DFT results

formula  system  method  remark  ⁷¹Ga C_Q [MHz]
amorphous InGaZnO4 of low density (4.75 g/cm³)  Ga atom (bonded to 5 O at 1.84 to 2.08 Å), defect-free, quenched sample 7  r²SCAN with semicore states  such values missed their lab check; a learned potential made the glass  15.2